{"compound": "CuPt-type In0.5Ga0.5As", "system": "(11-20) slab, slab thickness = 4.2 Å", "method": "DFT-PBE", "average nearest-neighbor distance ⟨d_NN⟩ [Å]": 2.489, "film thickness (nucleus to nucleus) [Å]": 2.830, "minimum nearest-neighbour distance [Å]": 2.432}
{"compound": "cubic manganese ditelluride", "space_group": "Pa-3", "system": "(0 0 1) slab, slab thickness = 6.7 Å", "method": "DFT-PBE", "remark": "doubtful", "average nearest-neighbor distance ⟨d_NN⟩ [Å]": 2.681, "minimum nearest-neighbour distance [Å]": 2.663}
{"compound": "ZrTa2Ga9", "space_group": "C2/m", "system": "(100) surface, 6.9 Å film", "method": "DFT-PBEsol", "average nearest-neighbor distance ⟨d_NN⟩ [Å]": 2.609, "film thickness (nucleus to nucleus) [Å]": 5.171, "minimum nearest-neighbour distance [Å]": 2.538}
{"compound": "TiRuO4", "space_group": "Cmmm", "system": "(100) surface, 12.9 Å film", "method": "DFT-PBEsol", "average nearest-neighbor distance ⟨d_NN⟩ [Å]": 1.897, "film thickness (nucleus to nucleus) [Å]": 12.28, "minimum nearest-neighbour distance [Å]": 1.835}
{"compound": "monoclinic Zr2Ti2NbN5", "space_group": "C2/m", "system": "(1 0 0) slab, slab thickness = 9.1 Å", "method": "DFT-PBE", "average nearest-neighbor distance ⟨d_NN⟩ [Å]": 2.078, "film thickness (nucleus to nucleus) [Å]": 7.781, "minimum nearest-neighbour distance [Å]": 1.996}
{"compound": "Ga2AlSb3", "space_group": "I-4m2", "system": "(100) surface, 8.8 Å film", "method": "DFT (r2SCAN)", "average nearest-neighbor distance ⟨d_NN⟩ [Å]": 2.650, "film thickness (nucleus to nucleus) [Å]": 7.141, "minimum nearest-neighbour distance [Å]": 2.631}
{"compound": "CdHg2ZnS4", "space_group": "Cm", "system": "(010) surface, 8.2 Å film", "method": "DFT-PBE", "average nearest-neighbor distance ⟨d_NN⟩ [Å]": 2.418, "film thickness (nucleus to nucleus) [Å]": 6.749, "minimum nearest-neighbour distance [Å]": 2.288}
{"compound": "orthorhombic ordered Ge0.5Si0.5O2", "space_group": "C222_1", "system": "(1 1 0) slab, slab thickness = 15.0 Å", "method": "DFT (r2SCAN)", "average nearest-neighbor distance ⟨d_NN⟩ [Å]": 1.636, "film thickness (nucleus to nucleus) [Å]": 13.85, "minimum nearest-neighbour distance [Å]": 1.593}
{"compound": "Au", "space_group": "Fm-3m", "system": "(311) surface, 3.7 Å film", "method": "DFT-PBEsol", "average nearest-neighbor distance ⟨d_NN⟩ [Å]": 2.772, "film thickness (nucleus to nucleus) [Å]": 2.281, "minimum nearest-neighbour distance [Å]": 2.772}
{"compound": "delta-titanium nitride", "system": "(0 0 1) slab, slab thickness = 4.2 Å", "method": "DFT-PBE", "average nearest-neighbor distance ⟨d_NN⟩ [Å]": 2.058, "film thickness (nucleus to nucleus) [Å]": 2.199, "minimum nearest-neighbour distance [Å]": 2.058}
{"compound": "Li2PtSb", "space_group": "F-43m", "system": "(110) surface, 9.0 Å film", "method": "DFT-PBE", "average nearest-neighbor distance ⟨d_NN⟩ [Å]": 2.633, "film thickness (nucleus to nucleus) [Å]": 7.368, "minimum nearest-neighbour distance [Å]": 2.570}
{"compound": "bcc iron", "system": "(1 1 0) slab, slab thickness = 10.0 Å", "method": "DFT-PBE", "average nearest-neighbor distance ⟨d_NN⟩ [Å]": 2.454, "film thickness (nucleus to nucleus) [Å]": 8.059, "minimum nearest-neighbour distance [Å]": 2.454}
{"compound": "orthorhombic ordered PtGe0.5Si0.5", "space_group": "Pmn2_1", "system": "(1 0 0) slab, slab thickness = 7.3 Å", "method": "DFT-PBE", "average nearest-neighbor distance ⟨d_NN⟩ [Å]": 2.421, "film thickness (nucleus to nucleus) [Å]": 5.890, "minimum nearest-neighbour distance [Å]": 2.358}
{"compound": "monoclinic Sn2Ge3Se2Te3", "space_group": "Cm", "system": "(0 1 0) slab, slab thickness = 4.2 Å", "method": "DFT-PBEsol", "average nearest-neighbor distance ⟨d_NN⟩ [Å]": 2.712, "film thickness (nucleus to nucleus) [Å]": 2.382, "minimum nearest-neighbour distance [Å]": 2.560}
{"compound": "MgZn2O3", "space_group": "Imm2", "system": "(010) surface, 4.8 Å film", "method": "DFT (r2SCAN)", "average nearest-neighbor distance ⟨d_NN⟩ [Å]": 1.883, "film thickness (nucleus to nucleus) [Å]": 3.144, "minimum nearest-neighbour distance [Å]": 1.855}
{"compound": "PtS2", "space_group": "P-3m1", "system": "sheet, 2 layers", "method": "PBE+D3(BJ)", "average nearest-neighbor distance ⟨d_NN⟩ [Å]": 2.388, "z_max − z_min of the atomic positions [Å]": 7.252, "average spacing between neighboring layers [Å]": 4.790}
{"compound": "rock-salt YSb", "space_group": "Fm-3m", "system": "(001) surface, 12.2 Å film", "method": "DFT-PBEsol", "average nearest-neighbor distance ⟨d_NN⟩ [Å]": 3.020, "film thickness (nucleus to nucleus) [Å]": 9.432, "minimum nearest-neighbour distance [Å]": 2.979}
{"compound": "Ir2P", "system": "(111) film, about 10 Å thick, with Rh for the outermost Ir", "method": "DFT-PBE", "average nearest-neighbor distance ⟨d_NN⟩ [Å]": 2.400, "z_max − z_min of the atomic positions [Å]": 7.902, "distance from a substituted site to the nearest host atom in the film [Å]": 2.404}
{"compound": "monoclinic InGaPAs", "space_group": "Cm", "system": "(0 1 0) slab, slab thickness = 4.1 Å", "method": "DFT-PBEsol", "average nearest-neighbor distance ⟨d_NN⟩ [Å]": 2.384, "film thickness (nucleus to nucleus) [Å]": 2.999, "minimum nearest-neighbour distance [Å]": 2.288}
{"compound": "MnP-type molybdenum monoarsenide", "space_group": "Pnma", "system": "(0 1 0) slab, slab thickness = 10.1 Å", "method": "DFT-PBE", "average nearest-neighbor distance ⟨d_NN⟩ [Å]": 2.498, "film thickness (nucleus to nucleus) [Å]": 8.767, "minimum nearest-neighbour distance [Å]": 2.426}
{"compound": "orthorhombic MgCuAl2", "space_group": "Cmcm", "system": "(0 0 1) slab, slab thickness = 10.6 Å", "method": "DFT-PBEsol", "average nearest-neighbor distance ⟨d_NN⟩ [Å]": 2.523, "film thickness (nucleus to nucleus) [Å]": 9.784, "minimum nearest-neighbour distance [Å]": 2.456}
{"compound": "orthorhombic gallium", "space_group": "Cmce", "system": "(0 1 0) slab, slab thickness = 11.6 Å", "method": "DFT-PBE", "average nearest-neighbor distance ⟨d_NN⟩ [Å]": 2.648, "film thickness (nucleus to nucleus) [Å]": 9.653, "minimum nearest-neighbour distance [Å]": 2.598}
{"compound": "orthorhombic HfTiGe2Si2", "space_group": "F222", "system": "(1 1 0) slab, slab thickness = 4.3 Å", "method": "DFT-PBEsol", "average nearest-neighbor distance ⟨d_NN⟩ [Å]": 2.456, "film thickness (nucleus to nucleus) [Å]": 2.898, "minimum nearest-neighbour distance [Å]": 2.415}
{"compound": "rhombohedral MgAl2N2", "space_group": "R-3m", "system": "(11-20) slab, slab thickness = 4.5 Å", "method": "DFT-PBE", "average nearest-neighbor distance ⟨d_NN⟩ [Å]": 1.889, "film thickness (nucleus to nucleus) [Å]": 3.490, "minimum nearest-neighbour distance [Å]": 1.822}
{"compound": "orthorhombic ordered Sn0.5Si0.5O2", "space_group": "Cmmm", "system": "(0 1 0) slab, slab thickness = 12.9 Å", "method": "DFT-PBEsol", "average nearest-neighbor distance ⟨d_NN⟩ [Å]": 1.853, "film thickness (nucleus to nucleus) [Å]": 12.13, "minimum nearest-neighbour distance [Å]": 1.754}
{"compound": "orthorhombic ordered Hf0.75Zr0.25O2", "space_group": "Immm", "system": "(0 1 0) slab, slab thickness = 10.3 Å", "method": "DFT-PBE", "average nearest-neighbor distance ⟨d_NN⟩ [Å]": 2.026, "film thickness (nucleus to nucleus) [Å]": 9.492, "minimum nearest-neighbour distance [Å]": 1.973}
{"compound": "cubic rhenium ditelluride", "space_group": "Pa-3", "system": "(0 0 1) slab, slab thickness = 9.8 Å", "method": "DFT-PBEsol", "average nearest-neighbor distance ⟨d_NN⟩ [Å]": 2.626, "film thickness (nucleus to nucleus) [Å]": 8.106, "minimum nearest-neighbour distance [Å]": 2.566}
{"compound": "rhombohedral ordered Cd0.5Hg0.5S", "space_group": "R3m", "system": "(11-20) slab, slab thickness = 8.4 Å", "method": "DFT-PBE", "average nearest-neighbor distance ⟨d_NN⟩ [Å]": 2.505, "film thickness (nucleus to nucleus) [Å]": 6.766, "minimum nearest-neighbour distance [Å]": 2.492}
{"compound": "orthorhombic GaAl2P2As", "space_group": "Imm2", "system": "(0 1 0) slab, slab thickness = 7.8 Å", "method": "DFT (r2SCAN)", "average nearest-neighbor distance ⟨d_NN⟩ [Å]": 2.352, "film thickness (nucleus to nucleus) [Å]": 6.342, "minimum nearest-neighbour distance [Å]": 2.325}
{"compound": "trigonal ordered Ga0.5Al0.5N", "space_group": "P3m1", "system": "(11-20) slab, slab thickness = 7.9 Å", "method": "DFT-PBEsol", "average nearest-neighbor distance ⟨d_NN⟩ [Å]": 1.861, "film thickness (nucleus to nucleus) [Å]": 6.399, "minimum nearest-neighbour distance [Å]": 1.796}
{"compound": "LiMgAs", "space_group": "P4/nmm", "system": "(100) surface, 9.8 Å film", "method": "DFT-PBEsol", "average nearest-neighbor distance ⟨d_NN⟩ [Å]": 2.550, "film thickness (nucleus to nucleus) [Å]": 8.499, "minimum nearest-neighbour distance [Å]": 2.448}
{"compound": "trigonal Ag2CuIn", "space_group": "P3m1", "system": "(11-20) slab, slab thickness = 6.0 Å", "method": "DFT-PBEsol", "average nearest-neighbor distance ⟨d_NN⟩ [Å]": 2.621, "film thickness (nucleus to nucleus) [Å]": 5.182, "minimum nearest-neighbour distance [Å]": 2.461}